Crystal  Space group  System  Method  Remark  Result
gas-phase DEA channel Co(CO)2(NO) + e⁻ → Co(CO)2 + NO⁻  -  -  PBE0-D3(BJ)//ωB97X-D3(BJ)  not checked against measurements; the double hybrid and the other functionals disagree  thermochemical threshold energy at 0 K 1.60 eV
F-terminated m-ZrO2(-111) (18.0 F nm⁻²)  -  ligand transfer F* + SiCl4 → Cl* + SiFCl3, which hands Cl to a top Zr atom (originally bonded to 5 F and 3 O), 1.33 nm^2 surface supercell  transition-state theory on RPBE//r2SCAN+rVV10  r2SCAN+rVV10 missed its lab check on barriers; a higher saddle may lie on the way; the starting site has a lower form; the surface is metastable, as it has a lower form; this method's largest rise lies between other states  log10 of the rate of crossing the barrier in s⁻¹ (from the gas at 1 Torr, per free site, 150 °C) -27.6; log10 of the rate of crossing the barrier in s⁻¹ (from the gas at 1 Torr, per free site, 250 °C) -22.2; log10 of the rate of crossing the barrier in s⁻¹ (from the gas at 1 Torr, per free site, 350 °C) -18.5
dissociation of adsorbed HBr into adsorbed Br and H on Mo(110)  -  -  rev-vdW-DF2  the saddle is mainly another motion than the bond's breaking  Br-H distance in the transition state (breaking bond) 1.47 Å; magnitude of the transition state's imaginary frequency (rigid slab) 225 cm-1; net Bader charge on the adsorbate in the transition state -0.02 e; zero-point correction to the forward barrier -0.02 eV
Al2 Cu1  I4/mcm, #140  point defect Fe_Cu  RPBE  not checked against measurements; it's magnetic in only some functionals  formation energy relative to that of Fe's most stable site (extreme Cu-rich limit, where a native defect costs no energy) 0.00 eV; formation energy relative to that of Fe's most stable site (extreme Al-rich limit, where a native defect costs no energy) 0.00 eV; formation energy relative to that of Fe's most stable site (chemical potentials midway between their two extremes) 0.00 eV
gas-phase reaction YCl3(NMe3) → YCl3 + NMe3  -  -  PBE0-D3(BJ)  -  Y-N distance to the leaving ligand in the reactant 2.402 Å; total Wiberg-Mayer bond order to the leaving ligand 0.39; relaxed force constant of the bond that breaks 105 N/m; Bader charge on the leaving ligand in the reactant 0.09 e; electronic dissociation energy to unrelaxed fragments 180 kJ/mol
formation of Mo(NH)I2* and HI* from Mo(NH)I3* and H* on the (001) facet of β-Mo2N terminated by both molybdenum and nitrogen  -  -  r2SCAN+rVV10//rev-vdW-DF2  this method puts whole depositions too far uphill; the program warned about an electronic state  reaction energy (each species adsorbed separately) 1.79 eV
R-stacked bilayer WSe2 sliding from the AbA BcB to the AbA CaC configuration  -  ε_biaxial = -2%, registry given bottom first, anions in caps  DFT (LDA)  not checked against measurements; the LDA lacks long-range dispersion  interlayer binding energy 12.27 meV/Å²
bcc Mo(110) / Sc-terminated C15 Al2Sc(111) junction  -  bottom → top, 14:4 surface cells, ε_max = 1.9%, close-packed rows ∥  r2SCAN + Landauer transport  this method missed its lab check on sharp joins of pure metals; an idealized interface  specific resistance 1.93 fΩ m²; mean electron reflection probability (incident from the lower Mo) 73.7 %; mean electron reflection probability (incident from the upper Al2Sc) 44.0 %; Landauer conductance per area 0.3051 ×10¹⁵ S/m²
amorphous SiO2 with 4.1 OH per nm²  -  reaction O-H* + Mo(NtBu)2(NMe2)2 → O-Mo(NtBu)2(NMe2)* + HNMe2 (Mo(NtBu)2(NMe2)2 = bis(tert-butylimido)bis(dimethylamido)molybdenum) at a full inhibitor layer of acetic acid (bound by AcOH + OH* → C2H3O2* + H2O; 3.4 per nm²), 1.45 nm² cell, gas at 10 Pa  transition-state theory on rev-vdW-DF2//r2SCAN+rVV10  not checked against measurements; an unconfirmed saddle; one patch of a glass that a learned potential made; the slab has a lower form; with estimated vibrations  Arrhenius activation energy of the reaction from the adsorbed state (250 °C) 0.63 eV; log10 of the rate constant of the reaction from the adsorbed state in s⁻¹ (250 °C) 5.4; log10 of the reaction probability per collision (250 °C) -11.0
single O atom inserted into amorphous TaC  -  averaged over structural models, ZPE neglected  PBEsol on rescaled r2SCAN geometries  not checked against measurements; for H in metallic glasses such barriers are mostly above the measured ones; a learned potential made the glass  activation energy of permeation (per atom, from triplet O2 gas) -0.37 eV
monoclinic (P21/c) ZrO2 with Ca on 3.12% of the cation sites and Ta on 6.25% of the cation sites  -  stress-free, one quasi-random Zr29Ta2CaO64 cell  HSE06 on r2SCAN+rVV10 geometries  not checked against measurements  highest filled level relative to the polar Pca21 phase's (aligned at the anions) -0.02 eV; lowest empty level relative to the polar Pca21 phase's (aligned at the anions) -0.14 eV
amorphous Al2O3 with 7.2 OH per nm²  -  reaction HfCpCl3 → Hf(C5H5)Cl2* + Cl* (with one of the surface's OH pulled off it and onto the Hf in the product's settled form; HfCpCl3 = trichloro(cyclopentadienyl)hafnium), 1.11 nm² cell  optB88-vdW//r2SCAN+rVV10  not checked against measurements; one patch of a glass that a learned potential made; other bonds change too; the slab has a lower form  reaction energy (from the separated reactants to the adsorbed products, with the surface annealed) -1.42 eV
gas-phase reaction AlMeCl2(thf) → AlMeCl2 + THF  -  thf: tetrahydrofuran  a collision-limit estimate on PBE0-D3(BJ)  not checked against measurements  log10 of an upper bound on the high-pressure rate constant in s⁻¹ (200 °C) 4.7; log10 of an upper bound on the high-pressure rate constant in s⁻¹ (300 °C) 7.1; log10 of an upper bound on the high-pressure rate constant in s⁻¹ (400 °C) 8.8
the reaction C2H5* → CH3CH* + H* on Ir(211)  -  -  r2SCAN+rVV10//rev-vdW-DF2  not checked against measurements  reaction energy (each species adsorbed separately) -0.56 eV
amorphous InGaZnO4 with 6.9×10¹⁴ OH/cm²  -  reaction O-Ta(NMe2)4* + H2O → O-Ta(NMe2)3(OH)* + HNMe2 (co-reactant's ligand exchange; following O-H* + Ta(NMe2)5 → O-Ta(NMe2)4* + HNMe2; the grafted Ta is bonded to two O of the surface), periodic surface cell, 1.16 nm²  transition-state theory on RPBE//r2SCAN+rVV10  r2SCAN+rVV10 missed its lab check on barriers; a higher saddle may lie on the way; a lower path may exist; one patch of a glass that a learned potential made; the barrier may be largely the molecule's release from another site  log10 of the rate of crossing the barrier in s⁻¹ (from the gas at 1 Torr, per free site, 100 °C) -13.9; log10 of the rate of crossing the barrier in s⁻¹ (from the gas at 1 Torr, per free site, 200 °C) -10.7; log10 of the rate of crossing the barrier in s⁻¹ (from the gas at 1 Torr, per free site, 300 °C) -8.6; log10 of the rate of crossing the barrier in s⁻¹ (from the gas at 1 Torr, per free site, 400 °C) -7.1; log10 of the rate constant of crossing the barrier in s⁻¹ (from the adsorbed state, 100 °C) -4.5
wz-Al0.67Sc0.33N with a cation-site B concentration of 16.7%  -  0 GPa, one Al24Sc16B8N48 quasirandom supercell, lowest of the unconstrained ferroelectric switching paths found, 48 formula units  r2SCAN+rVV10  -  volume per cation site (at the transition state) 21.91 Å³; c/a ratio (at the transition state) 1.573; calculated band gap (at the transition state) 2.5 eV
diamond cubic Si  Fd-3m, #227  point defect Pt_i, neutral defects at 1e20 cm⁻³  HSE06 (partly with r2SCAN force constants) + T-matrix and Boltzmann transport  the same calculation in r2SCAN missed its lab check; from a small supercell, whose images affect the defect strongly; rough, as an atom is too loosely held to be harmonic  reduction of the lattice thermal conductivity at 300 K 68 %; added thermal resistivity at 300 K 12 m K/kW
hydroxylated monoclinic HfO2(-111), with 2.3 terminal OH and 2.3 bridging OH per nm², after replacing 1.5 OH per nm² by F  -  reaction OH(surface) + HF(g) → F(surface) + H2O(g), 1.31 nm² cell  rev-vdW-DF2//r2SCAN+rVV10  not checked against measurements  mean reaction energy (from zero up to this coverage) -0.53 eV; mean reaction energy (from 0.8 per nm² up to this coverage) -0.52 eV
gas-phase dissociative ionization e⁻ + Nb(NEt2)2 → Nb(NEt2)⁺ (rearranged) + NEt2 + 2 e⁻  -  -  r2SCAN-D4//ωB97X-D3(BJ)  not checked against measurements  thermochemical threshold energy at 0 K 9.21 eV
wurtzite GaN  -  point defect B_Ga, charge +1, spin 1/2, about C3v symmetry, nucleus: Ga with 4 N at 1.95 Å, 4.35 Å from the atom with the most spin, mean of 6 alike  hybrid DFT (HSE06)  the isotropic part lacks core polarization  principal ⁶⁹Ga hyperfine value (smallest in size) -4.14 MHz; principal ⁶⁹Ga hyperfine value (middle in size) -6.33 MHz; principal ⁶⁹Ga hyperfine value (largest in size) -6.67 MHz
porous carbon-doped oxide (SiCOH) with a methyl-to-silicon ratio of 2:3 (Si27C18O45H54 supercell)  -  one CH4 molecule, bottleneck of one cell, d(center–nearest atom) = 2.39 Å in the unperturbed host, guest–host d_min = 2.29 Å for H···O  rev-vdW-DF2 on r2SCAN+rVV10 geometries  not checked against measurements; the glass is a bond-switching model; a lower path may be missing; the top is approximate, as no saddle converged  barrier to permeation (highest point of the easiest path through the glass, relative to the free gas) -0.09 eV; barrier to diffusion (highest point of the easiest path through the glass, relative to the lowest site) 0.16 eV
otherwise hydrogen-covered 4H-SiC(11-20)  -  reaction H2(g) + Cl* → H* + HCl(g) (exchange with a surface group; the two bonds swap partners) at a surface Si atom, neighbouring C site occupied by H, cell area 1.07 nm²  rev-vdW-DF2//r2SCAN+rVV10  not checked against measurements  adsorption energy before reaction (negative if bound) -0.06 eV; reaction energy (from the separated reactants to the separated products) 0.96 eV; reaction energy (from the separated reactants to the adsorbed products, before desorption) 0.79 eV; desorption energy of the gaseous product 0.18 eV
charge-compensated Nd-doped tetragonal ZrO2 (P42/nmc) with Nd on 12.5% of cation sites and vacancies on 3.12% of O sites  -  zero pressure, one Zr28Nd4O62 SQS  DFT (PBEsol)  not checked against measurements; 4f levels left out  calculated band gap (counting any defect levels) 3.9 eV
rock salt Al0.67Sc0.33N with Mg on 2.08% of the cation sites and O on 2.08% of the anion sites  -  stress-free, one quasi-random Al31Sc16MgN47O cell  DFT (r2SCAN)  not checked against measurements  lattice constant a 4.223 Å